r²SCAN+rVV10 predicts that triclinic C12H34Cl6O14Tb2 (#2) has a conduction-band effective mass at 10° from [110] of 2.6 m0, a me* at 17° from c of 5.8 m0 and a conduction-band effective mass at 26° from [1−10] of 11 m0. DFT-r2SCAN predicts that monoclinic gadolinium titanate (#12) has an electron mass 37° off the a-axis of 5.8 m0, an effective electron mass at 37° to the ab-plane normal of 10 m0 and an effective electron mass in the b direction of 17 m0.